According to r²SCAN+rVV10, a W atom (bonded to 2 O and 2 Cl, and to O of the surface) of intact adsorbed WO2Cl2 on SiO$_2$(101) (α-cristobalite, single SiOH: 4.9 nm⁻²) (0.61 nm⁻² coverage) has a minimum bond distance r$_{min}$(W–O) of 1.69 Å, a longest W–O bond length of 1.72 Å, a d(W–Cl) of 2.26 Å, an interatomic distance of the W-O bond (adsorbate to substrate) of 2.47 Å and a z coordinate relative to the highest non-hydrogen atom of the slab without adsorbate of 1.8 Å.